DFT results

## Sn3SbAs (#166), without spin polarization
r²SCAN+rVV10 results
formation energy from the elements: -0.02 eV atom⁻¹

## Hf6FeTe2 (#189)
r2SCAN meta-GGA results
V/N: 20.4 Å³ per atom

## CaCu5-type LaNi5 (P6/mmm)
r2SCAN meta-GGA results
total magnetic moment per atom: 0.30 μB/atom

## CuMoO4 (#15)
r²SCAN+U results
calculated smallest valence-to-conduction band separation at the same k-point: 2.69 eV
calculated band-gap energy (incl. SOC): 2.19 eV

## Sb2Te2S (#166)
G₀W₀@HSE06 with spin-orbit coupling results
E_inv (G0W0, negative for inverted bands): 0.08 eV
energy margin of the topological classification (G0W0): 0.08 eV

## ThNi5 (#191)
r2SCAN meta-GGA results
G: 71 GPa
Young's modulus: 187 GPa

## YNi2C2 (#129)
r2SCAN meta-GGA results
remark: the magnetic order is undecided
total magnetic moment per atom: 0.02 μB/atom

## MgPd5P4 (P4/mbm)
r²SCAN+rVV10 results
formation energy from the elements: -0.49 eV atom⁻¹

## FeNbO2F4 (#156)
r²SCAN+U+rVV10 results
V/N: 15.6 Å³ per atom

## MgAlSb (R-3m)
r²SCAN+rVV10 results
V/N: 24.6 Å³ per atom

## Ca4Ga5As (#8)
the learned potential PET-MAD, at its own relaxed structure and not DFT's results
MLIP-relaxed volume: 22.65 Å³ per atom
ML-potential energy of formation for structures optimised with the same potential: -0.718 eV atom⁻¹
energy relative to competing phases from a machine-learning potential at its own optimized geometries: 76 meV atom⁻¹

## NaLa2Nb6W3Te3O36 (#164)
DFT (PBEsol) results
G: 76 GPa
Young's modulus: 169 GPa